DFT results

IGZO [R3m], titanium incorporated on the indium sublattice, ordered model, charge +1, no free-carrier scattering, 1e20 defects/cm³ / HSE06 (partly with r2SCAN force constants) + T-matrix and Boltzmann transport (remark: the same calculation in r2SCAN missed its lab check on dopants that give free carriers; the defect's scattering is probably a little low; the change in the bonds probably reaches beyond the atoms calculated; the real, disordered material conducts heat much less well) / mean phonon-defect scattering rate from the force-constant change alone (0.5 THz): 0.0051 ns⁻¹ / mean phonon-defect scattering rate from the force-constant change alone (1 THz): 0.077 ns⁻¹ / mean phonon-defect scattering rate from the force-constant change alone (1.5 THz): 0.52 ns⁻¹ / mean phonon-defect scattering rate from the force-constant change alone (2 THz): 4.6 ns⁻¹ / mean phonon-defect scattering rate from the force-constant change alone (3 THz): 56 ns⁻¹ / mean phonon-defect scattering rate from the force-constant change alone (4 THz): 53 ns⁻¹
(101) surface of α-cristobalite SiO2 with a single-silanol density of 4.9 nm⁻², etch step (*O)3TiF + HCl(g) → (*O)2TiClF···*OH (HCl adding across the Ti-O back bond; Ti in place of the reacting Si atom), 1.63 nm² cell / r2SCAN+rVV10 / Ti-Cl distance at the transition state (a bond that the reaction forms): 2.85 Å / O-H distance at the transition state (a bond that the reaction forms): 1.26 Å / Cl-H distance at the transition state (a bond that the reaction breaks): 1.50 Å / lower bound on the transition state's imaginary frequency: 377 cm-1
Mo deposition reaction MoCl4(g) + 4/3 (CH3)3CNH2(g) → Mo(s) + 4/3 CH3C(CH2)CH3(g) + 2/3 N2(g) + 4 HCl(g) / r2SCAN+rVV10//rev-vdW-DF2 (remark: this method missed its lab check, putting depositions too far uphill) / electronic reaction energy: 3.19 eV / reaction free energy with each gas at 1 bar (200 °C): 0.31 eV / reaction free energy with each gas at 1 bar (300 °C): -0.18 eV / reaction free energy with each gas at 1 bar (400 °C): -0.68 eV
elemental silicon, oxygen-vacancy pair (O_i–V_Si), charge -1, spin 1/2, about C2v symmetry, nucleus: Si with 4 Si at 2.36 to 2.37 Å, 3.97 Å from the atom with the most spin, mean of 2 alike / HSE06 (remark: rough, as it's sensitive to the k-mesh; the isotropic part lacks core polarization) / isotropic ²⁹Si hyperfine coupling a: -20.6 MHz / axial ²⁹Si hyperfine coupling b (A∥ = a + 2b): -3.10 MHz
pyridine adsorbed on amorphous HfO2 with 6.7 F per nm², coverage 0.84 per nm², intact / ωB97M-V//r2SCAN+rVV10 (remark: not checked against measurements; one small patch, and a learned potential made the glass; the surface is metastable, as it has a lower form) / adsorption energy (negative if bound): -1.77 eV